Calculated properties

## tetragonal BaMoO₄
HSE06, with r²SCAN's spin-orbit correction results
calculated energy gap of the photodiode's absorbing layer: 5.58 eV